Simulation summary

| formula | case | functional | remark | Zn 1s binding energy shift without final-state effects, relative to the Zn average in the defect-free film [eV] | initial-state Zn 1s core-level binding energy shift relative to the same atom in the defect-free structure [eV] |
|---|---|---|---|---|---|
| amorphous In-Ga-Zn oxide (In:Ga:Zn = 1:3:6) | Zn atom (bonded to 4 O; 3.54 Å from the defect) at an O vacancy (charge +2; the missing O was bonded to 1 In and 3 Zn; nearest metals Zn at 2.2 Å, Zn at 2.2 Å, Zn at 2.3 Å, In at 2.4 Å and Zn at 3.0 Å) | r2SCAN | not checked against measurements; a learned potential made the glass; includes a lasting rearrangement of the glass; without the cell's charged background, about 0.2 eV higher per unit of positive charge; with the core hole its sign may differ | -0.42 | 0.04 |
| amorphous indium gallium zinc oxide with an atomic ratio of In:Ga:Zn = 2:1:3 | Zn atom (bonded to 4 O; 3.88 Å from the defect) at interstitial H (charge -1; as H on metal; nearest metals Zn at 1.7 Å, Zn at 1.7 Å, Zn at 2.5 Å, Zn at 2.7 Å and In at 3.0 Å) | r2SCAN | not checked against measurements; a learned potential made the glass; usually not the lowest form at this charge; includes a lasting rearrangement of the glass; without the cell's charged background, about 0.2 eV higher per unit of positive charge; with the core hole its sign may differ | 0.34 | 0.16 |
| amorphous In-Ga-Zn oxide (In:Ga:Zn = 5:1:6) | Zn atom (bonded to 5 O; 3.92 Å from the defect) at interstitial H (charge +1; as a hydroxyl; nearest metals Zn at 2.4 Å, Zn at 2.4 Å, In at 2.6 Å, Ga at 2.7 Å and In at 2.9 Å) | r2SCAN | not checked against measurements; a learned potential made the glass; without the cell's charged background, about 0.2 eV higher per unit of positive charge; with the core hole its sign may differ | 0.02 | -0.01 |
| amorphous ternary oxide containing indium and zinc in a mole ratio of 1 to 5 | Zn atom (neighbours O at 1.94, 1.95 and 1.95 Å; H at 1.65 Å; nearest metal Zn at 2.85 Å; 1.65 Å from the defect) at an O vacancy holding two H (charge 0; as two H on metals; the missing O was bonded to 2 In and 2 Zn; nearest metals Zn at 2.1 Å, Zn at 2.1 Å, In at 2.2 Å, In at 2.8 Å and Zn at 3.2 Å) | r2SCAN | not checked against measurements; a learned potential made the glass; with the core hole its sign may differ | 0.21 | 0.36 |